DFT results

Task: estimate the r2SCAN+rVV10 result for the reaction B-O-H* + TiCl4 → B-O-TiCl3* + HCl (next cycle's ligand exchange; following O-H* + BCl3 → O-BCl2* + HCl and then O-BCl2* + H2O → O-BCl(OH)* + HCl and then O-BCl(OH)* + H2O → O-B(OH)2* + HCl; the grafted B is bonded to one O of the surface) on α-cristobalite SiO2(101) slab with 4.9 single Si–OH groups per square nanometer of surface (1.63 nm² cell).
Answer: energy of the slab's highest occupied state with respect to vacuum after reaction and desorption of any gaseous byproduct -8.04 eV, lowest unoccupied energy level of the product slab with respect to vacuum, without any gaseous by-product -4.50 eV and Δμz per cell (z outward, surface after the step minus surface before, any gaseous product removed) -0.42 e Å